WSn2S6 (space group C2/m) by r2SCAN+rVV10 => shortest W–X distance (X in the first shell) 2.378 Å, longest W bond length in the first coordination shell 2.462 Å